Computed values

Q: What does PBE+SOC give for ZnAg3 (space group Pm-3m)?
A: The DOS within ~0.2 eV of E_F is 0.279 states/eV per atom and the average Fermi velocity is 11.67 10⁵ m/s.

Task: estimate the PET-OMat-S (machine-learned potential) result for MnCo6Ni5 (space group P3m1).
Answer: formation energy 0.0 eV/atom

Q: What does PBEsol give for CrGaO3 (space group R32) (ε_biax = +2.25% in the (0001) plane, all other strains zero) (remark: doubtful)?
A: The CBM effective mass is 2.63 m_e.

Task: estimate the RPBE result for TaCo3 (space group P63/mmc) (at 5 GPa).
Answer: calculated band gap 0.0 eV

Task: estimate the GW (G0W0@LDA) result for cubic WO3.
Answer: calculated smallest valence-to-conduction band gap at the same k-point 2.392 eV
Measurements on WO3 (P21/c) find a smallest direct gap of 3.5 eV (direct optical gap, photoelectrochemical).

Task: estimate the PW91 result for CdZn5S6 (space group P3m1).
Answer: V/N 21 Å³ per atom

Q: What does PBEsol give for CsCl-type InRh (remark: without LO-TO splitting)?
A: The maximum zone-center phonon frequency (no LO-TO splitting) is 179 cm⁻¹.

Q: What does PBE+D4 give for zinc-blende CdSe (space group F-43m) (+1.5% biaxial strain in the (111) plane)?
A: The E_strain is 3.193 meV atom⁻¹ and the mean biaxial stress (tension positive) is 1.181 GPa.

Q: What does r2SCAN+rVV10 give for ordered W0.25Mo0.75S2 (space group Pmm2) (+3% (010) biaxial strain)?
A: The lattice parameter a is 3.270 Å, the b-axis lattice constant is 12.28 Å, the cell length c is 5.664 Å, the density ρ is 5.319 g/cm3, the average nearest-neighbor distance ⟨d_NN⟩ is 2.426 Å and the smallest first-neighbour distance of molybdenum is 2.428 Å.

Q: What does HSE06@PBE give for β-Ga2O3 (space group C2/m)?
A: The calculated band gap is 4.0 eV.
Experiment gives it a band gap of 4.9 eV (bulk).

Q: What does Stillinger-Weber (force field) give for ordered Hg0.25Zn0.75Te (space group Cm)?
A: The V/N is 30 Å³ per atom.

Task: estimate the PET-OMat-S+D3(BJ) (machine-learned potential) result for NbTi2VO8 (space group Cm).
Answer: bulk modulus B 170 GPa

Task: estimate the MACE-MPA-0 (machine-learned potential) result for ordered TiS1.5Se0.5 (space group P3m1) (remark: doubtful: it includes the strain energy of another functional's geometry).
Answer: formation energy -1.2 eV/atom

Q: What does PBEsol give for CsRbAgInI6 (space group F-43m)?
A: The density ρ is 4.997 g/cm3, the average nearest-neighbor distance ⟨d_NN⟩ is 3.165 Å, the lattice parameter a is 11.69 Å and the average distance from the I site to its 2 nearest neighbors is 2.923 Å.

Task: estimate the PBE result for YVCo3C (space group P6/mmm).
Answer: V/N 12 Å³ per atom

Task: estimate the LAK result for β-HgS.
Answer: bulk modulus B 53 GPa
Measurements on HgS (cinnabar, P3121) find a bulk modulus of 19.4 GPa (diamond-anvil powder XRD).